4H-SiC [P63mc], Cl on C's site next to N on C's site, 4H polytype, charge +1, spin 1/2, on the hexagonal site of C and the hexagonal site of C, about C1 symmetry, nucleus: Cl with 3 Si at 2.21 to 2.43 Å, part of the defect, 2.43 Å from the atom with the most spin
functional: DD-PBE0 on HSE06 geometries
remark: the isotropic part lacks core polarization
Fermi contact term for ³⁵Cl: 50.9 MHz
³⁵Cl dipolar hyperfine constant T (A∥ = a_iso + 2T): 1.97 MHz